harmonic transition-state theory on optB88-vdW//rev-vdW-DF2 predicts that the reaction RhCl(PF3)2* + B* → Rh(PF3)2* + BCl* on Rh(211) precovered with 11.2 B per nm² (1.78 nm² cell) (remark: the same calculation in rev-vdW-DF2 missed its lab check on clean surfaces' barriers; the surface itself rearranges; a bond is so stretched that an adsorbate may be little more than its pieces; it may split as it lands; may be too fast, as any rise to the separated fragments isn't counted) has a log10 of the forward rate constant in s⁻¹ (200 °C, per site at unit coverages) of 6.3, a log10 of the forward rate constant in s⁻¹ (300 °C, per site at unit coverages) of 7.5 and a log10 of the forward rate constant in s⁻¹ (400 °C, per site at unit coverages) of 8.3.
harmonic transition-state theory on r²SCAN+rVV10//rev-vdW-DF2 gives cleavage of Si₃H₈* into SiH₃SiH₂SiH₂* + H* on a CoSi₂(111) slab terminated by Si and pre-covered by 1.3 diisopropylacetamidinate per nm² (1.49 nm² cell, iPr-amd: N,N'-diisopropylacetamidinate) (remark: the same calculation in rev-vdW-DF2 missed its lab check on clean surfaces' barriers) a log10 of the forward rate constant in s⁻¹ (200 °C) of 8.4, a log10 of the forward rate constant in s⁻¹ (300 °C) of 9.0, a log10 of the forward rate constant in s⁻¹ (400 °C) of 9.4, a log10 of the backward rate constant in s⁻¹ (300 °C, per site at unit coverages) of -1.2 and a log10 of the reaction probability per collision from the gas (300 °C, if the layer doesn't block it) of -4.5.
harmonic transition-state theory on rev-vdW-DF2 predicts that the reaction Ir(acac)(CO)2* → Ir(acac)(CO)* + CO* on Ir(111) precovered with 5.6 CO per nm² (1.61 nm² cell, acac: acetylacetonate) (remark: this method missed its lab check on clean surfaces' barriers; may be too fast, as any rise to the separated fragments isn't counted) has a log10 of the forward rate constant in s⁻¹ (200 °C) of 7.4, a log10 of the forward rate constant in s⁻¹ (300 °C) of 8.5, a log10 of the forward rate constant in s⁻¹ (400 °C) of 9.3 and a log10 of the reaction probability per collision from the gas (300 °C, if the layer doesn't block it) of 0.0.
harmonic transition-state theory on r²SCAN+rVV10//rev-vdW-DF2 gives the reaction Ta(N(CH3)2)4(NH3)* → Ta(HN(CH3)2)(N(CH3)2)3(NH2)* on N-terminated ε-TaN(10-11) (remark: the same calculation in rev-vdW-DF2 missed its lab check on barriers; a reactant or product has no intact minimum; further bonds break past the saddle) a log10 of the forward rate constant in s⁻¹ (200 °C) of 5.5, a log10 of the forward rate constant in s⁻¹ (300 °C) of 6.6 and a log10 of the forward rate constant in s⁻¹ (400 °C) of 7.4.
harmonic transition-state theory on r²SCAN+rVV10//rev-vdW-DF2 predicts that CCHCH₂CHCCHCH₂CO(ads) → CCHCH₂CHCCHCHCO(ads) + H(ads) on the Pt(111) surface (remark: the same calculation in rev-vdW-DF2 missed its lab check on barriers) has a log10 of the forward rate constant in s⁻¹ (200 °C) of 5.6, a log10 of the forward rate constant in s⁻¹ (300 °C) of 6.9, a log10 of the forward rate constant in s⁻¹ (400 °C) of 7.8 and a log10 of the backward rate constant in s⁻¹ (300 °C, per site at unit coverages) of 3.2.
harmonic transition-state theory on RPBE//rev-vdW-DF2 predicts that the reaction Al(N(CH3)2)2(acac)* → Al(N(CH3)2)2* + acac* on Al-terminated Ni2Al3(10-11) (acac: acetylacetonate) (remark: the saddle has no imaginary mode on a rigid slab) has a log10 of the forward rate constant in s⁻¹ (200 °C) of 3.6, a log10 of the forward rate constant in s⁻¹ (300 °C) of 5.3, a log10 of the forward rate constant in s⁻¹ (400 °C) of 6.5, a log10 of the backward rate constant in s⁻¹ (300 °C, per site at unit coverages) of 6.4 and a log10 of the reaction probability per collision from the gas (300 °C) of -6.3.
harmonic transition-state theory on rev-vdW-DF2 predicts that the reaction Cu(P(CH3)3)(acac)* → Cu(CH3C(O)CHC(CH2)O)(P(CH3)3)* + H* on Al-terminated θ-CuAl2(001) precovered with 5.5 C2H5 per nm² (1.83 nm² cell, acac: acetylacetonate) (remark: this method missed its lab check on clean surfaces' barriers; the surface itself rearranges; an adsorbed state may be short-lived; it may split as it lands; the layer rearranges into a higher form than its reference, and a lower one may exist; may be too fast, as any rise to the separated fragments isn't counted) has a log10 of the forward rate constant in s⁻¹ (200 °C) of -6.2, a log10 of the forward rate constant in s⁻¹ (300 °C) of -3.6 and a log10 of the forward rate constant in s⁻¹ (400 °C) of -1.7.
harmonic transition-state theory on RPBE//rev-vdW-DF2 predicts that the reaction Mo(C6H6)2* → Mo(cyclo[CCHCHCHCHCH])(C6H6)* + H* on Si-terminated tetragonal MoSi2(112) (remark: the barrier may be too low, as DFT didn't follow the whole path; the barrier may be far too high, as the top wasn't joined to the reactant; no saddle, as the path falls straight to the products; the reactant is unbound in this method, so this means little) has a log10 of the forward rate constant in s⁻¹ (200 °C) of 7.3, a log10 of the forward rate constant in s⁻¹ (300 °C) of 8.3 and a log10 of the forward rate constant in s⁻¹ (400 °C) of 8.9.
harmonic transition-state theory on optB88-vdW//rev-vdW-DF2 predicts that the reaction Ti(CH3NCH2)* → Ti* + CH3NCH2* on Si/Ti-terminated C54-TiSi2(131) (axes a < b < c) (remark: the same calculation in rev-vdW-DF2 missed its lab check on barriers; no saddle was found on the path) has a log10 of the forward rate constant in s⁻¹ (200 °C) of 5.9, a log10 of the forward rate constant in s⁻¹ (300 °C) of 7.2, a log10 of the forward rate constant in s⁻¹ (400 °C) of 8.2 and a log10 of the backward rate constant in s⁻¹ (300 °C, per site at unit coverages) of 11.7.
harmonic transition-state theory on r²SCAN+rVV10//rev-vdW-DF2 predicts that the reaction MoF6* → MoF5* + F* on Mo(110) precovered with 3.6 CH3 per nm² (1.12 nm² cell) (remark: the same calculation in rev-vdW-DF2 missed its lab check on clean surfaces' barriers; it may split as it lands; the saddle is mainly another motion than the bond's breaking; may be too fast, as any rise to the separated fragments isn't counted; further bonds break past the saddle) has a log10 of the forward rate constant in s⁻¹ (200 °C) of 6.9, a log10 of the forward rate constant in s⁻¹ (300 °C) of 7.9 and a log10 of the forward rate constant in s⁻¹ (400 °C) of 8.6.
harmonic transition-state theory on r²SCAN+rVV10//rev-vdW-DF2 predicts that bond scission in adsorbed CH₃CCH₂ yielding CH₃CCH* + H* on the Ni/Si termination of NiSi(010) (Miller indices for b < a < c) (remark: the same calculation in rev-vdW-DF2 missed its lab check on barriers) has a log10 of the forward rate constant in s⁻¹ (200 °C) of 6.9, a log10 of the forward rate constant in s⁻¹ (300 °C) of 8.0, a log10 of the forward rate constant in s⁻¹ (400 °C) of 8.8 and a log10 of the backward rate constant in s⁻¹ (300 °C, per site at unit coverages) of 4.6.
harmonic transition-state theory on RPBE//rev-vdW-DF2 gives the reaction Al(N(CH3)2)I2* → AlI2* + N(CH3)2* on Al/Cu-terminated η2-CuAl(001) (axes b < c < a) (remark: the saddle has no imaginary mode on a rigid slab) a log10 of the forward rate constant in s⁻¹ (200 °C) of 5.0, a log10 of the forward rate constant in s⁻¹ (300 °C) of 6.5, a log10 of the forward rate constant in s⁻¹ (400 °C) of 7.6, a log10 of the backward rate constant in s⁻¹ (300 °C, per site at unit coverages) of 9.7 and a log10 of the reaction probability per collision from the gas (300 °C) of -0.3.
harmonic transition-state theory on r²SCAN+rVV10//rev-vdW-DF2 predicts that the reaction CH3CH2OH* → CH3CH2O* + H* on Ru(0001) precovered with 2.5 acac per nm² (1.59 nm² cell, acac: acetylacetonate) (remark: the same calculation in rev-vdW-DF2 missed its lab check on clean surfaces' barriers; the barrier may be too high, as the path starts above the reactants' lowest state) has a log10 of the forward rate constant in s⁻¹ (200 °C) of 4.9, a log10 of the forward rate constant in s⁻¹ (300 °C) of 6.4 and a log10 of the forward rate constant in s⁻¹ (400 °C) of 7.5.
harmonic transition-state theory on optB88-vdW//rev-vdW-DF2 predicts that breakdown of Al(C₂H₅)Cl already adsorbed on Al/Ru-terminated RuAl(110) into AlCl* and C₂H₅* (remark: the same calculation in rev-vdW-DF2 missed its lab check on barriers; an earlier saddle may be higher) has a log10 of the forward rate constant in s⁻¹ (200 °C) of 9.0, a log10 of the forward rate constant in s⁻¹ (300 °C) of 9.6, a log10 of the forward rate constant in s⁻¹ (400 °C) of 10.0 and a log10 of the backward rate constant in s⁻¹ (300 °C, per site at unit coverages) of 9.1.
harmonic transition-state theory on r²SCAN+rVV10//rev-vdW-DF2 predicts that the reaction Ru(chd)(CO)* → Ru(chd)* + CO* on Ru/Si-terminated CsCl-type RuSi(110) precovered with 14.4 Si per nm² (0.97 nm² cell, chd: 1,3-cyclohexadiene) (remark: the same calculation in rev-vdW-DF2 missed its lab check on clean surfaces' barriers; the surface itself rearranges; the saddle has no imaginary mode on a rigid slab) has a log10 of the forward rate constant in s⁻¹ (200 °C) of 0.6, a log10 of the forward rate constant in s⁻¹ (300 °C) of 2.7 and a log10 of the forward rate constant in s⁻¹ (400 °C) of 4.1.
harmonic transition-state theory on RPBE//rev-vdW-DF2 gives the Al(C₂H₅)₃Cl + NiCl → Al(C₂H₅)₂Cl + Ni(C₂H₅)Cl reaction with all species adsorbed on Al-terminated NiAl(100) (remark: the saddle is only one stage's, and another may be higher; DFT didn't follow the whole path) a log10 of the forward rate constant in s⁻¹ (200 °C, per site at unit coverages) of 4.4, a log10 of the forward rate constant in s⁻¹ (300 °C, per site at unit coverages) of 5.8, a log10 of the forward rate constant in s⁻¹ (400 °C, per site at unit coverages) of 6.8 and a log10 of the backward rate constant in s⁻¹ (300 °C, per site at unit coverages) of 1.5.
harmonic transition-state theory on optB88-vdW//rev-vdW-DF2 predicts that CH₃* + SiCl* formation from SiClCH₃* on the (210) plane of HfSi with a terminating Si layer (unit cell edges b < c < a) (remark: the same calculation in rev-vdW-DF2 missed its lab check on barriers) has a log10 of the forward rate constant in s⁻¹ (200 °C) of 1.2, a log10 of the forward rate constant in s⁻¹ (300 °C) of 3.3, a log10 of the forward rate constant in s⁻¹ (400 °C) of 4.9 and a log10 of the backward rate constant in s⁻¹ (300 °C, per site at unit coverages) of 10.7.
harmonic transition-state theory on optB88-vdW//rev-vdW-DF2 gives the reaction Ni(cyclo[CCHCHCHCH])(Cp)* → Ni(Cp)* + cyclo[CCHCHCHCH]* on Ni(111) (remark: the same calculation in rev-vdW-DF2 missed its lab check on barriers; an adsorbate's ring lies on the surface, and has nearly left its metal; no saddle, and the path may rise further) a log10 of the forward rate constant in s⁻¹ (200 °C) of 4.1, a log10 of the forward rate constant in s⁻¹ (300 °C) of 5.6 and a log10 of the forward rate constant in s⁻¹ (400 °C) of 6.6.
harmonic transition-state theory on rev-vdW-DF2 predicts that the splitting of SiCl₂OH* into SiCl₂* and OH* on the Mo₅Si₃(110) surface with silicon as the outermost layer (remark: this method missed its lab check on barriers) has a log10 of the forward rate constant in s⁻¹ (200 °C) of 7.3, a log10 of the forward rate constant in s⁻¹ (300 °C) of 8.3, a log10 of the forward rate constant in s⁻¹ (400 °C) of 9.0 and a log10 of the backward rate constant in s⁻¹ (300 °C, per site at unit coverages) of 8.5.
harmonic transition-state theory on rev-vdW-DF2 gives the reaction Ti(CH3)2(Cp)* → Ti(CH3)2* + (Cp)* on Si-terminated TiSi(210) (axes b < c < a) (remark: this method missed its lab check on barriers; DFT didn't follow the whole path) a log10 of the forward rate constant in s⁻¹ (200 °C) of 1.0, a log10 of the forward rate constant in s⁻¹ (300 °C) of 3.4, a log10 of the forward rate constant in s⁻¹ (400 °C) of 5.0 and a log10 of the backward rate constant in s⁻¹ (300 °C, per site at unit coverages) of 6.1.